Simulation summary

- Mg2Hg2SSe3 [P3m1]: GGA-PBEsol (remark: without LO-TO splitting) top optical phonon 341 cm⁻¹
- monoclinic Ti$_{6}$C$_{5}$S [C2/m, no. 12]: SevenNet-0 (machine-learned potential) (remark: without LO-TO splitting) top optical phonon 658 cm⁻¹
- orthorhombic Ru$_{4}$CoNi$_{3}$ [Imm2, no. 44]: r²SCAN (remark: without LO-TO splitting) top optical phonon 277 cm⁻¹
- orthorhombic La$_{2}$PtCuAl$_{4}$ [Amm2, no. 38]: GGA-PBEsol (remark: without LO-TO splitting) top optical phonon 361 cm⁻¹
- tetragonal Sr$_{2}$Ti$_{2}$Sb$_{2}$OF$_{2}$ [I4/mmm, no. 139], (001) plane strained biaxially by +2.25%: GGA-PBEsol (remark: without LO-TO splitting) top optical phonon 413 cm⁻¹
- tetragonal Ba$_{2}$AsH [P4/nmm, no. 129]: PET-OMat-S (machine-learned potential) (remark: without LO-TO splitting) top optical phonon 884 cm⁻¹
- orthorhombic RuPd$_{3}$Co$_{2}$Si$_{3}$ [Amm2, no. 38]: PET-OMat-S (machine-learned potential) (remark: without LO-TO splitting) top optical phonon 393 cm⁻¹
- rhombohedral NaBrF$_{6}$ [R$\bar{3}$m, no. 166]: GGA-PBEsol (remark: without LO-TO splitting) top optical phonon 569 cm⁻¹
- Sc4Sb2PSe [P4/mmm]: HSE (remark: without LO-TO splitting) top optical phonon 279 cm⁻¹
- monoclinic C$_{7}$H$_{5}$IO$_{2}$ [P2$_{1}$, no. 4], under an applied pressure of 1.5 GPa: HSE06+D3(BJ) (remark: without LO-TO splitting) top optical phonon 3239 cm⁻¹
- orthorhombic NbAg$_{2}$ [Immm, no. 71]: GGA-PBEsol (remark: without LO-TO splitting) top optical phonon 181 cm⁻¹
- trigonal Nb$_{3}$MoN$_{2}$ [P3m1, no. 156]: PET-MAD-S 1.6 (machine-learned potential) (remark: without LO-TO splitting) top optical phonon 513 cm⁻¹